First-principles data

[DFT-r2SCAN] monoclinic Cu2ZnSnS2Se2 in C2: average distance from the Zn site to its 4 nearest neighbors = 2.411 angstrom
[DFT-HSE06] monoclinic Zn5S2SeTe2 in Cm: average distance from the Zn site to its 4 nearest neighbors = 2.502 angstrom
[DFT-r2SCAN] monoclinic Zn2Si2SbPAs2 in C2: average distance from the Zn site to its 4 nearest neighbors = 2.476 angstrom
[DFT-PBEsol] monoclinic K2Zn2STeSe in Cm: average distance from the Zn site to its 4 nearest neighbors = 2.524 angstrom
[DFT-r2SCAN] monoclinic Ag2ZnSiS2Se2 in C2: average distance from the Zn site to its 4 nearest neighbors = 2.424 angstrom
[DFT-PBEsol] Na2ZnSnSSe3 in Cm: average distance from the Zn site to its 4 nearest neighbors = 2.434 angstrom
[DFT-HSE06] monoclinic Zn2Hg2Se3S in Pm: average distance from the Zn site to its 4 nearest neighbors = 2.465 angstrom
[DFT-r2SCAN] Zn8SeS3Te4 in C2: average distance from the Zn site to its 4 nearest neighbors = 2.509 angstrom
[DFT-r2SCAN] monoclinic Cs2CaZn2Te4 in C2/m: average distance from the Zn site to its 4 nearest neighbors = 2.717 angstrom
[DFT-HSE06] monoclinic ZnCd3S4 in Pm: average distance from the Zn site to its 4 nearest neighbors = 2.389 angstrom
[DFT-PBEsol] monoclinic ZnHg3TeSe3 in Cm: average distance from the Zn site to its 4 nearest neighbors = 2.535 angstrom